First-principles data

When Ga4P3As (P-43m) (on the lattice of Ga4P3Sb) is calculated with r2SCAN50, the calculated band gap is 3.97 eV. Measurements on GaP0.75As0.25 (alloy, F-43m) find a band gap of 2.12 eV (300 K, indirect, single-crystal epitaxial film, optical measurement).